compound  symmetry  system  method  result
Zn7Se6Te  Imm2, No. 44  neutral missing zinc atom (VZn) (site 4 of 4), 28-atom cell  r²SCAN  average nearest-neighbor outward relaxation at the defect site -0.077 angstrom; maximum host-atom displacement Δr_max 0.150 angstrom
MnFe2Ni (11-20)  P3m1, No. 156  6.1 Å film  MEAM (force field)  specific surface energy 2.1 J m⁻²